Hf0.5Zr0.5O2:Ti (Pca2₁, Ti on 12.5% of cation sites), one Hf14Zr14Ti4O64 quasi-random supercell as a single-domain (001) film, equibiaxial strain of -2%, Voigt axes set with 1 on the long axis and 3 on the polarization vector counted from the fluorite structure | r²SCAN+rVV10 (remark: not checked against measurements) | d33,f along the film normal -2.18 pm/V